DFT results

Crystal	Space group	Case	Theory	Result
Bi₂CaO₆Si	P1̄	-	r2SCAN meta-GGA	volume 15.1 Å³ per atom
Fe₂S₈SiZn₃	P2₁	-	r2SCAN meta-GGA	density 3.39 g/cm³; energy above competing phases 46 meV/atom; cohesive energy 3.74 eV/atom
Mo₅N₆	P6₃/mcm	no spin	r2SCAN meta-GGA	volume 10.4 Å³ per atom
BeSn2N2	P212121	-	r2SCAN meta-GGA	formation energy -0.29 eV per atom